{"compound": "Ti(CH3NCH2)(N(CH3)2) adsorbed on Al-terminated γ-TiAl(110)", "method": "rev-vdW-DF2", "adsorbate net charge from Bader charge analysis [e]": -1.08, "work function shift on adsorption at 1 adsorbate per 1.37 nm² [eV]": -0.79, "highest harmonic vibrational frequency of the adsorbate [cm^-1]": 2985}
{"compound": "Ta(CH₃OH)N(ads) on nitrogen-terminated ε-TaN(101̄1)", "method": "rev-vdW-DF2", "adsorbate net charge from Bader charge analysis [e]": -0.41, "work function shift on adsorption at 1 adsorbate per 1.12 nm² [eV]": -0.68, "highest harmonic vibrational frequency of the adsorbate [cm^-1]": 3196}